Compound	Symmetry	Method	Computed smallest direct band-gap energy E_g,dir [eV]	Computed band gap in the presence of spin-orbit coupling [eV]	Computed minimum direct band gap with spin-orbit coupling [eV]
FrPdF5	Imma	r2SCAN	0.48	0.46	0.51